{"formula": "clean α-Al₂O₃(0001)", "case": "surface Al atom (bonded to 3 O, and to C of the adsorbate; 0.4 Å above the adsorbate-free surface's top heavy atom; one of 2 alike) beside intact adsorbed AlMe2(OiPr), θ = 0.73 nm⁻²", "xc": "PBEsol ΔSCF on r2SCAN+rVV10 geometries", "remark": "its lab check passed, but had no case like this; at best metastable, as a reacted form is lower", "aluminum 2p3/2 core-electron binding energy shift (ΔCEBE) from the same level in the substrate [eV]": 0.25}